Simulation summary

We ran rev-vdW-DF2 on Pt4S3Se5 in P3m1, trigonal (remark: doubtful: it includes the strain energy of another functional's geometry) and found that its formation energy is -0.4 eV per atom.
We ran DFT-LDA on CuCd2GaSe4 in I-42m, tetragonal (remark: doubtful: it includes the strain energy of another functional's geometry) and found that its formation energy is -0.5 eV per atom.
We ran DFT-LDA on La2Al2Te in R-3m, rhombohedral and found that its formation energy is -0.9 eV per atom.
When SiS2 (Ibam) is measured, the formation enthalpy is -250.6 kJ/mol (298 K). We ran r2SCAN+D4 on CdI2-type SiS2 in P-3m1 and found that its formation energy is -0.7 eV per atom.